First-principles data

compound	space group	case	functional	remark	result
Hf2RuAl3	P63/mmc	(10-10) surface, 9.0 Å film	r²SCAN	-	surface formation energy 1.83 J/m^2
Y4IrSi7	Cmmm	near pair	optB88-vdW	-	average DOS within approximately ±0.4 eV of the Fermi level 0.433 states/eV per atom
Ta7VC8	P-1	B-on-C substitution (site 4 of 4), 1 out of 16	N12	-	average DOS within approximately ±0.4 eV of the Fermi level 0.356 states/eV per atom
Rh3Bi2S2	R-3m	neutral Bi vacancy (6-fold site), 28-atom cell	r²SCAN+SOC	-	average DOS within approximately ±0.4 eV of the Fermi level 0.582 states/eV per atom
Cd2Zn3Te5	R3m	Se-on-Te substitution (site 4 of 5), 1 out of 20	r²SCAN	-	substitutional energy -0.27 eV
(11-20)-oriented NaGeBiTe3 surface	P3m1	4.3 Å thick layer	HSE06	-	calculated VBM–CBM gap 1.87 eV
(0001)-oriented TaAlSi surface	P3212	9.0 Å thick layer	HSE06	-	calculated VBM–CBM gap 0.00 eV
(101)-oriented Nb5Pd4Au surface	P4/mmm	11.1 Å thick layer	GAM	-	average DOS within approximately ±0.2 eV of the Fermi level 0.987 states/eV per atom
RaPo3	P4/mbm	As substituting for Po (6-fold site), 1 in 24	r²SCAN+D3(BJ)	doubtful: it includes the strain energy of another functional's geometry	substitutional energy 1.10 eV
Ir2SbAsS2	P21	-	HSE06	-	mixing energy relative to IrSbS and IrAsS in the P213 structure 34.62 meV atom⁻¹
Hf2AgPdCu2	I4/mmm	-	optB86b-vdW	-	average DOS within approximately ±0.4 eV of the Fermi level 0.403 states/eV per atom
(110)-oriented Rh3PtAl4 surface	P4/mmm	4.1 Å thick layer	HSE06	-	average DOS within approximately ±0.2 eV of the Fermi level 0.340 states/eV per atom
LiH2N	-	Ni-on-Li substitution in a sheet, with 25% nickel	PBEsol	-	total spin magnetic moment of the cell 1 μB; largest local magnetic moment (spin contribution) 0.825 μB
(111)-oriented L12 TiAl3 surface	-	4.6 Å thick layer	BLYP	doubtful: it includes the strain energy of another functional's geometry	surface formation energy 0.71 J/m^2
AgHg3SbO6	R-3c	-	r²SCAN	-	B0 56 GPa
Rb2PdHg2Cl8	C2/m	S-on-Cl substitution (1-fold site), 1 out of 16	HSE06	-	substitutional energy 1.97 eV
Sr2OI2	Ibam	Te-on-I substitution, 1 out of 12	r²SCAN	-	total spin magnetic moment of the cell 1 μB; largest local magnetic moment (spin contribution) 0.602 μB
AlBiO4	Cmmm	-	HSE06	doubtful: it includes the strain energy of another functional's geometry	ΔEf -1.65 eV/atom
TiVO4	I41md	-	PBEsol+DMFT	-	largest local d moment surviving at long times in the paramagnet 0.757 μB; largest instantaneous d-shell moment m_inst 1.578 μB; mass enhancement factor 2.209
SmRh	Pm-3m	-	PBEsol	-	B0 96 GPa
LaYAuZn	P4mm	-	r²SCAN+SOC	-	average DOS within approximately ±0.4 eV of the Fermi level 0.786 states/eV per atom
(110)-oriented Sc4PdIn3 surface	P4/mmm	9.3 Å thick layer	HSEsol	-	average DOS within approximately ±0.2 eV of the Fermi level 0.500 states/eV per atom
DyPtGa	Pnma	-	r²SCAN	-	average DOS within approximately ±0.4 eV of the Fermi level 0.849 states/eV per atom; degree of spin polarisation around EF -42.79 %; largest local magnetic moment (spin contribution) 4.719 μB
Cd2HgZn2S5	Cm	-	HSE06	-	calculated lowest direct band-gap energy E_dir 1.953 eV